DFT results

At the r²SCAN level, LaRhGeSi [P2_1/m] shows a ⟨q_Bader⟩(La) of 1.48 e, a ⟨q_Bader⟩(Rh) of -1.14 e, a ⟨q_Bader⟩(Ge) of -0.77 e and a ⟨q_Bader⟩(Si) of 0.43 e.
At the r²SCAN level, Sc4Bi2O [I4/mmm] shows a ⟨q_Bader⟩(Sc) of 1.41 e, a ⟨q_Bader⟩(Bi) of -2.06 e and a ⟨q_Bader⟩(O) of -1.51 e.
According to r²SCAN, V3Ir4Al8 [Pm-3m] has a ⟨q_Bader⟩(V) of 0.62 e, a ⟨q_Bader⟩(Ir) of -4.25 e and a ⟨q_Bader⟩(Al) of 1.89 e.
At the r²SCAN level, Zr2NiSb2 [P6_3/mmc] shows a ⟨q_Bader⟩(Zr) of 1.48 e, a ⟨q_Bader⟩(Ni) of -0.62 e and a ⟨q_Bader⟩(Sb) of -1.17 e.
According to r²SCAN, Sc2Pt9Ge [P4/mmm] has a ⟨q_Bader⟩(Sc) of 1.72 e, a ⟨q_Bader⟩(Pt) of -0.47 e and a ⟨q_Bader⟩(Ge) of 0.79 e.
At the r²SCAN level, B2 table salt [Pm-3m] shows a ⟨q_Bader⟩(Na) of 0.89 e and a ⟨q_Bader⟩(Cl) of -0.89 e.
According to r²SCAN, inverse spinel magnesium orthotitanate [Imma] has a ⟨q_Bader⟩(Mg) of 1.75 e, a ⟨q_Bader⟩(Ti) of 2.34 e and a ⟨q_Bader⟩(O) of -1.46 e.
At the r²SCAN level, BaBi(CO3)2 [C2/c] shows a ⟨q_Bader⟩(Ba) of 1.67 e, a ⟨q_Bader⟩(Bi) of 1.41 e, a ⟨q_Bader⟩(C) of 2.32 e and a ⟨q_Bader⟩(O) of -1.29 e.
At the r²SCAN level, YCoGa4 [Pmma] shows a ⟨q_Bader⟩(Y) of 1.60 e, a ⟨q_Bader⟩(Co) of -0.69 e and a ⟨q_Bader⟩(Ga) of -0.23 e.
According to r²SCAN, Sc4RuGa [P4/mmm] has a ⟨q_Bader⟩(Sc) of 1.02 e, a ⟨q_Bader⟩(Ru) of -2.36 e and a ⟨q_Bader⟩(Ga) of -1.73 e.
At the r²SCAN level, Ba2Rh2Ga3 [P2_1/c] shows a ⟨q_Bader⟩(Ba) of 1.22 e, a ⟨q_Bader⟩(Rh) of -1.09 e and a ⟨q_Bader⟩(Ga) of -0.09 e.
According to r²SCAN, Hf2NbZn [P4/mmm] has a ⟨q_Bader⟩(Hf) of 0.82 e, a ⟨q_Bader⟩(Nb) of -0.61 e and a ⟨q_Bader⟩(Zn) of -1.03 e.